Calculated properties

| formula | symmetry | system | theory | separation of the ruthenium–silicon neighbours most extended by the load when sheared to 0% strain [Å] | separation of the ruthenium–silicon neighbours most extended by the load when sheared to 1.4% strain [Å] | separation of the ruthenium–silicon neighbours most extended by the load when sheared to 3.5% strain [Å] | separation of the ruthenium–silicon neighbours most extended by the load when sheared to 7% strain [Å] | separation of the ruthenium–silicon neighbours most extended by the load when sheared to 10.5% strain [Å] |
|---|---|---|---|---|---|---|---|---|
| RuSi | Pm$\bar{3}$m | under (110)[001] shear, all other stress components relaxed | r²SCAN | 2.523 | 2.540 | 2.566 | 2.615 | 2.672 |